monoclinic ZrO2 (P21/c), Ga on Zr's site, charge +1, spin 1, about C1 symmetry, nucleus: O with 3 Zr at 2.08 to 2.18 Å and 1 O at 2.32 Å, 5.13 Å from the atom with the most spin | HSE06 (remark: a lower, rearranged state exists) | integrated p spin density inside the atomic PAW sphere: 0.208 electrons
wurtzite GaN, substitutional tungsten on the gallium site, charge +1, spin 1, about C3v symmetry, nucleus: N with 1 W at 1.98 Å and 3 Ga at 1.98 to 1.99 Å, 1.98 Å from the atom with the most spin, mean of 3 alike | HSE06 | integrated p spin density inside the atomic PAW sphere: 0.005 electrons
wurtzite AlN, substitutional gold on the aluminum site, charge +2, spin 1, about C3v symmetry, nucleus: N with 3 Al at 1.96 Å and 1 Au at 2.07 Å, 3.21 Å from the atom with the most spin | HSE06 | integrated p spin density inside the atomic PAW sphere: 0.003 electrons
tetragonal GeO$_2$, substitutional nitrogen on the oxygen site neighboring substitutional silicon on the germanium site, charge 0, spin 1/2, about C2v symmetry, nucleus: O with 1 Si at 1.80 Å and 2 Ge at 1.89 to 1.93 Å, 2.58 Å from the atom with the most spin, mean of 4 alike | HSE06 | integrated p spin density inside the atomic PAW sphere: 0.013 electrons